First-principles data

Task: estimate the DFT-r2SCAN result for a (0001)-oriented RhPt4 surface (R-3m) (11.2-Å-thick slab).
Answer: mean NN distance 2.721 Å, slab thickness d between the centres of the outermost atoms 8.972 Å and minimum nearest-neighbour distance 2.691 Å

Q: What does r²SCAN-L give for a two-dimensional crystal of Mo3S5Te (remark: doubtful)?
A: The VBM depth below vacuum is 5.27 eV.

Task: estimate the optB88-vdW result for a (10-11)-oriented IrPt surface (R-3m) (9.5-Å-thick slab).
Answer: work function φ 5.46 eV

Task: estimate the HSE06+D3 result for a two-dimensional crystal of hafnium disulfide (R-3m) (2L).
Answer: VBM depth below vacuum 6.98 eV

Q: What does DFT-HSE06 give for the (001) surface of OsGa2 (Fddd) (10.9 Å film)?
A: The calculated band gap Eg is 0.00 eV.

Q: What does DFT-PBEsol give for a (010)-oriented MgHg2SSe2 surface (Cmc21) (7.3-Å-thick slab)?
A: The electron affinity (EA) is 4.51 eV.

Q: What does DFT-r2SCAN give for Cu substituting for Cd (site 4 of 4) in Cd4ZnS4Te (R3m) (1 in 16)?
A: The a-axis lattice constant is 4.119 Å, the lattice parameter c is 51.77 Å, the average distance from the dopant site to its 4 nearest neighbors is 2.347 Å and the change in average atomic volume is -2.276 %.

Q: What does DFT-HSE06 give for the (10-10) surface of Mn3Sn (P63/mmc) (9.3 Å film) (remark: doubtful: it includes the strain energy of another functional's geometry)?
A: The E_surf is 0.91 J/m².